Calculated properties

With DFT (r2SCAN), we obtain for Ge at the As position (GeAs) (8-fold site) in InIr4La2As3 (P-4m2) (1 out of 12) an a of 4.199 angstrom, a c of 10.94 angstrom, a doped-site bond distance d_avg, averaged over the 8 nearest neighbours of 2.810 angstrom and a ΔV/V (per-atom volumes) of -0.059 %.
Calculations on Cl substituting for O in Ra2FeTaO6 (Fm-3m) (1 in 24) with GAM (remark: not the ground state) yield a calculated maximum bandgap in the neighbourhood of the Fermi energy of 0.772 eV and a calculated HOMO-LUMO energy gap ΔEHL of 0.000 eV.
Calculations on Al2Ga6N7P (P3m1) with DFT (r2SCAN) yield an a of 3.234 angstrom and a c of 21.35 angstrom.
Calculations on a free-standing 2D crystal of Zr2SSeTe2 (Pm) (2L) with N12 yield an electronic density of states near the Fermi level (within about 0.2 eV) of 0.195 states/eV per atom.
Calculations on HfTi2Pt2NiAl3 (Amm2) with PET-OMat-S (machine-learned potential) yield a ΔHf of -0.83 eV/atom.
Calculations on GaCs3F6 (R-3) with PET-MAD-S 1.6 (machine-learned potential) yield a ΔHf of -3.06 eV/atom.
With r²SCAN+SOC, we obtain for the (101) face of TaHfC2 (P4/nmm) (9.0-Å-thick slab) (remark: doubtful: it includes the strain energy of another functional's geometry) a γ_surf of 3.86 J/m^2.
Calculations on Co at the Ni position (CoNi) (site 1 of 3) in Ni7Ge (P-6m2) (with 4.76% cobalt) with DFT (r2SCAN) yield an a of 4.955 angstrom, a c of 4.071 angstrom, a doped-site bond distance d_avg, averaged over the 12 nearest neighbours of 2.476 angstrom and a ΔV/V (per-atom volumes) of 0.087 %.
Calculations on Pd2Co5 (C2/m) with r²SCAN-L yield an electronic density of states near the Fermi level (within about 0.2 eV) of 1.024 states/eV per atom, a spin polarisation of the electronic states near the Fermi level of -73.16 % and a highest spin magnetic moment among all atomic sites of 1.889 μB.
With DFT (PBEsol), we obtain for a neutral Mg-on-Sn antisite in Sr2Mg6Sn3 (P31m) (33-atom cell, from the pure elements) an energy of formation of 1.68 eV.
Calculations on a neutral vacancy on the Ga sublattice (VGa) in GaHfS (P4/nmm) (24-site supercell, all Δμ = 0 relative to the elemental phases) with PET-MAD-S 1.6 (machine-learned potential) yield an energy of formation of 1.77 eV.
With hybrid DFT (HSE06), we obtain for the (110) surface of Sr5MgIn4 (P4/mmm) (5.7 Å film) a workfunction of 2.67 eV.
With rev-vdW-DF2, we obtain for V2Se3SH2 (Pm) a strong-absorption edge at α = 10 × 10⁴ cm⁻¹ of 1.690 eV, a power reflection coefficient at 589 nm of 51.33 %, a real part of the complex refractive index at 589 nm of 5.385, an extinction coefficient at 589 nm of 1.867, a real part of the complex refractive index at 193 nm of 0.998 and an extinction coefficient at 193 nm of 1.604.
With DFT (PBEsol), we obtain for the (10-10) face of ZrY2Mg6 (P6/mmm) (7.7-Å-thick slab) a workfunction of 3.79 eV.
With DFT (r2SCAN), we obtain for FePt2Ni (P4/mmm) an electronic density of states near the Fermi level (within about 0.4 eV) of 0.642 states/eV per atom, a spin polarisation of the electronic states near the Fermi level of -56.61 % and a highest spin magnetic moment among all atomic sites of 3.501 μB.
Calculations on a neutral vacancy on the Au sublattice (VAu) in AlAuPd4 (C2/m) (36 atoms/cell) with DFT (r2SCAN) yield an electronic density of states near the Fermi level (within about 0.4 eV) of 0.539 states/eV per atom.
Calculations on Co8MoNb2Ta (Cm) with hybrid DFT (HSE06) (remark: doubtful: the cells may be in different spin or electronic states, so their differences needn't come from the stated change) yield a highest spin magnetic moment among all atomic sites of 2.160 μB.
With HISS, we obtain for the (11-20) face of Na6AsBi (P-6m2) (7.9-Å-thick slab) a calculated direct band gap of 0.367 eV.
Calculations on In2NiY6 (P-62m) with DFT (r2SCAN) yield an electronic density of states near the Fermi level (within about 0.4 eV) of 1.214 states/eV per atom.
With HSEsol, we obtain for a neutral Y antisite on the Ag site (YAg) in AgPt2Y5 (I4/mcm) (32 atoms/cell) an electronic density of states near the Fermi level (within about 0.4 eV) of 0.820 states/eV per atom.
With DFT (PBEsol), we obtain for a neutral P vacancy (site 2 of 2) in Sc8P3S4 (C2/m) (30-atom cell) an electronic density of states near the Fermi level (within about 0.4 eV) of 0.451 states/eV per atom.
Calculations on the (010) surface of HfTi2SiO8 (Cmm2) (9.7 Å film) with rMS-RPBEl (remark: doubtful: it includes the strain energy of another functional's geometry) yield a γ_surf of 0.84 J/m^2.
With hybrid DFT (HSE06), we obtain for S substituting for Te (site 1 of 2) in Be4SeTe3 (P-4m2) (1 in 24) a substitutional energy of -0.95 eV.
Calculations on CrMoW2N4 (P-6m2) with r²SCAN+rVV10 yield an electronic density of states near the Fermi level (within about 0.2 eV) of 0.481 states/eV per atom.
Calculations on Cu2Ni2Co (C2) with DFT (r2SCAN) yield a net magnetization of 0.58 μB/atom.
Calculations on a (100) film of Sc2AlN3 (about 11 Å thick ({211} on the underlying cubic axes), with Y for the outermost Sc) with HSE12+SOC (remark: doubtful: this k-mesh is coarse for a metal) yield a workfunction of 2.82 eV.
Calculations on PdCoTi4 (P4/mmm) with DFT (PBEsol) yield a min. optical phonon freq. at Γ (imag. as negative) of 110.4 cm-1.
Calculations on the (001) face of Al3Ag7 (P-1) (14.0-Å-thick slab) with N12 yield a calculated bandgap of 0.00 eV.
With MACE-MPA-0 (machine-learned potential), we obtain for Cr5Mn3W4Ge2Si2 (Fmm2) a ΔHf of -0.04 eV/atom.
Calculations on Cd substituting for Zn in Zn3N2 (Ia-3) (1 in 24) with PBEsol+D3 (remark: doubtful: it includes the strain energy of another functional's geometry) yield a substitutional energy of 1.10 eV.
With MS1, we obtain for La4Se3S5 (P1) (remark: doubtful: it includes the strain energy of another functional's geometry) a mixing enthalpy with respect to P21/c LaSe2 and P21/c LaS2 of 7.470 meV per atom.
With evGW@r²SCAN, we obtain for Sr6Se2Te3S (Cm) a calculated bandgap of 3.29 eV.